amorphous Si39Ti31Nb30 oxide by r²SCAN+rVV10 (remark: a learned potential made the glass; this method failed its lab check; its conductivities tend to be low) => Allen-Feldman thermal conductivity (600 K) 0.987 W/(m K)
a-Ge3PSe2S4 by r²SCAN+rVV10 (remark: a learned potential made the glass; this method failed its lab check; its conductivities tend to be low) => Allen-Feldman thermal conductivity at 300 K 0.198 W/(m K), thermal diffusivity at 300 K 0.143 mm²/s
amorphous Co58Ni20P15W7 by r²SCAN (remark: a learned potential made the glass) => density 9.424 g/cm³, mean coordination 12.127, mean bond length 2.496 Å, formation energy -0.034 eV/atom
amorphous W-B-Zr alloy (36 at.% B and 13 at.% Zr, balance W) by r²SCAN (remark: a learned potential made the glass) => harmonic heat capacity (500 K) 0.210 J/(g K), harmonic heat capacity (600 K) 0.215 J/(g K)